Calculated properties

Ga replacing Al next to Mg replacing Al in w-AlN (charge 0, spin 1/2, about Cs symmetry, nucleus: N with 2 Al at 1.90 Å, 1 Ga at 1.96 Å and 1 Mg at 2.24 Å, with the most spin) was studied in PBEsol on HSE06 geometries, where its a_iso(¹⁴N) equals 9.33 MHz, its dipolar hyperfine coupling T of ¹⁴N (A∥ = A_iso + 2T) equals 19.0 MHz, its CQ(¹⁴N) equals 2.61 MHz and its Voronoi atomic spin population ρ equals 0.406 electrons.